Computed values

With DFT-PBEsol, we obtain for orthorhombic Fe9AlGa2 in Immm a ΔE_mix vs. Fm-3m Fe3Ga and Fm-3m Fe3Al of -1.515 meV atom⁻¹, a Voigt-Reuss-Hill Poisson ratio ν_VRH of 0.326, a polycrystalline longitudinal sound velocity of 6.121 km s⁻¹, a transverse sound velocity vt of the polycrystalline aggregate of 3.111 km s⁻¹ and a Debye temperature (elastic) of 461.6 K.